Computed values

[binary-encounter-Bethe (BEB) theory on G0W0 levels//ωB97X-D3(BJ)] gaseous RuCl2(OH), name: dichloro(hydroxo)ruthenium (remark: not checked against measurements; a ground state's spin is unsure): total EI cross section (70 eV) = 14.2 Å², total EI cross section (100 eV) = 14.0 Å², total EI cross section (200 eV) = 11.2 Å², total EI cross section (500 eV) = 6.68 Å², total EI cross section (1000 eV) = 4.07 Å²
[rev-vdW-DF2] subsurface H migration toward the (100) surface of Cu, 9 H adatoms per cell (15.4 nm⁻²), the most weakly bound one resurfacing from its preferred site at most 2.15 Å deep to its preferred surface site while the rest remain adsorbed (remark: not checked against measurements; a host atom moved far off its site; metastable, as a structure with another adatom moved lies lower; rough, as the saddle is mainly a motion of other atoms; the saddle leads to a state with another adatom moved): ΔZPE‡ = 0 eV, pre-exponential factor at 300 °C = 7e+12 s⁻¹
[DD-RSH-CAM] Al3InP4 (space group P-43m), Pb at the In position (PbIn), chemically ordered alloy (remark: a lower state may be missing; a further charge may be stable; this method missed its lab check): highest stable charge state = 1 e, lowest value of q among the stable charge states = -1 e
[r²SCAN] amorphous In-Ga-Zn oxide (In:Ga:Zn = 3:2:1), Ga atom (bonded to 4 O; 3.77 Å from the defect) at an O vacancy (charge +2; the missing O was bonded to 1 In, 1 Ga and 1 Zn; nearest metals Ga at 2.1 Å, Zn at 2.1 Å, In at 2.2 Å, Ga at 3.1 Å and Ga at 3.3 Å) (remark: such values missed their lab check; a learned potential made the glass): ⁷¹Ga NMR quadrupolar coupling parameter C_Q = -17.9 MHz, η_Q = 0.25